| Formula | Symmetry | Theory | Result |
|---|---|---|---|
| Mn15O20Br6 | Fm-3m | r²SCAN+U | Mn phonon band center 268 1/cm; O phonon band center 460 1/cm; Br phonon band center 112 1/cm |
| rhombohedral germanium monoselenide (GeSe) | R-3m, #166 | r²SCAN+rVV10 | average phonon wavenumber 138 1/cm; Debye temperature θ_D from the average phonon frequency 265 K; largest frequency gap in the phonon band structure 13 1/cm; zero-point energy correction 25.7 meV/atom; constant-volume specific heat capacity at 298 K 0.315 J g⁻¹ K⁻¹ |
| orthorhombic AlCu₃ | Pmmn, #59 | r2SCAN meta-GGA | Cu phonon band center 164 1/cm; Al phonon band center 273 1/cm |
| orthorhombic CH₁₀AlFN₂O₆P₂ | Cmcm, #63 | r²SCAN+rVV10 | N phonon band center 624 1/cm; H phonon band center 1710 1/cm; Al phonon band center 425 1/cm; C phonon band center 783 1/cm; P phonon band center 620 1/cm; O phonon band center 516 1/cm |
| Ca2Ru2O7 | Fd-3m | r2SCAN meta-GGA | average phonon wavenumber 345 1/cm; Debye temperature θ_D from the average phonon frequency 663 K; largest frequency gap in the phonon band structure 0 1/cm; zero-point energy correction 64.3 meV/atom; constant-volume specific heat capacity at 298 K 0.543 J g⁻¹ K⁻¹ |
| half-Heusler PtTbSb | - | r2SCAN meta-GGA | Tb phonon band center 125 1/cm; Pt phonon band center 91 1/cm; Sb phonon band center 132 1/cm |
| FePO4·H2O | C2/c | r²SCAN+U | Fe phonon band center 248 1/cm; H phonon band center 1638 1/cm; P phonon band center 635 1/cm; O phonon band center 502 1/cm |
| triclinic C₅H₆O₄ | P-1, #2 | r²SCAN+rVV10 | C phonon band center 884 1/cm; H phonon band center 1649 1/cm; O phonon band center 502 1/cm |
| Na2BSO4F3 | P-1 | r2SCAN meta-GGA | Na phonon band center 177 1/cm; B phonon band center 890 1/cm; S phonon band center 689 1/cm; O phonon band center 526 1/cm; F phonon band center 360 1/cm |
| orthorhombic yttrium oxynitrate (YO(NO₃)) | Pcca, #54 | r²SCAN+rVV10 | Y phonon band center 193 1/cm; N phonon band center 938 1/cm; O phonon band center 477 1/cm |
| orthorhombic PtLaSi₂ | Cmcm, #63 | r2SCAN meta-GGA | La phonon band center 116 1/cm; Pt phonon band center 117 1/cm; Si phonon band center 272 1/cm |
| MgCdTe2 | P3m1 | r²SCAN+rVV10 | Mg phonon band center 227 1/cm; Cd phonon band center 95 1/cm; Te phonon band center 99 1/cm |
| rhombohedral platinum diselenide (PtSe₂) | R-3m, #166 | r²SCAN+rVV10 | Pt phonon band center 147 1/cm; Se phonon band center 176 1/cm |
| orthorhombic KVH₂P₂O₆ | Cmc2₁, #36 | r²SCAN+U | K phonon band center 107 1/cm; V phonon band center 299 1/cm; H phonon band center 1488 1/cm; P phonon band center 586 1/cm; O phonon band center 477 1/cm |
| rhombohedral WY₆O₁₂ | R-3, #148 | r2SCAN meta-GGA | Y phonon band center 192 1/cm; W phonon band center 183 1/cm; O phonon band center 422 1/cm |
| tetragonal Fe₄YGe₂ | P4₂/mnm, #136 | r2SCAN meta-GGA | Y phonon band center 145 1/cm; Fe phonon band center 184 1/cm; Ge phonon band center 185 1/cm |
| CdHo₂S₄ spinel | - | r²SCAN+rVV10 | Ho phonon band center 107 1/cm; Cd phonon band center 100 1/cm; S phonon band center 240 1/cm |
| cubic MnCo₃Se₄ | P-43m, #215 | r2SCAN meta-GGA | average phonon wavenumber 165 1/cm; Debye temperature θ_D from the average phonon frequency 317 K; largest frequency gap in the phonon band structure 12 1/cm; zero-point energy correction 30.7 meV/atom; constant-volume specific heat capacity at 298 K 0.343 J g⁻¹ K⁻¹ |
| orthorhombic TiTb₂O₅ | - | r2SCAN meta-GGA | Tb phonon band center 138 1/cm; Ti phonon band center 371 1/cm; O phonon band center 429 1/cm |
| tetragonal In₅CuSe₄S₄ | P-42m, #111 | r²SCAN+rVV10 | Cu phonon band center 103 1/cm; In phonon band center 123 1/cm; Se phonon band center 146 1/cm; S phonon band center 245 1/cm |
| trigonal Nb₂HfC₃ | P-3m1, #164 | r2SCAN meta-GGA | Hf phonon band center 156 1/cm; Nb phonon band center 195 1/cm; C phonon band center 572 1/cm |
| monoclinic Sc₂CuB₄O₁₀ | P2₁/c, #14 | r2SCAN meta-GGA | Cu phonon band center 222 1/cm; Sc phonon band center 266 1/cm; B phonon band center 836 1/cm; O phonon band center 563 1/cm |
| monoclinic erbium disilicate (Er₂Si₂O₇) | C2/m, #12 | r2SCAN meta-GGA | Er phonon band center 142 1/cm; Si phonon band center 592 1/cm; O phonon band center 495 1/cm |
| monoclinic ZrGeF₆ | P2/c, #13 | r²SCAN+rVV10 | Zr phonon band center 244 1/cm; Ge phonon band center 162 1/cm; F phonon band center 295 1/cm |